formula  system  functional  remark  XPS chemical shift of Zn 2p3/2 from the substrate component [eV]
hydroxylated wz-ZnO(0001) (5.6 μ-OH nm⁻²)  surface Zn atom (bonded to 3 O, and to O of the adsorbate; 1.5 Å below the adsorbate-free surface's top heavy atom) beside the adsorbed product of the step O-ZnMe* + H2O → O-Zn(OH)* + CH4 (earlier: ZnMe2 binds at O-H and loses Me as CH4), adsorption density 0.92 nm⁻²  PBEsol ΔSCF on r2SCAN+rVV10 geometries  its lab check passed, but had no case like this; the slab has an unscreened polarization field; the slab's own field lowers the top's lines by roughly 0.2 eV against the substrate's; the product may have lower forms  0.01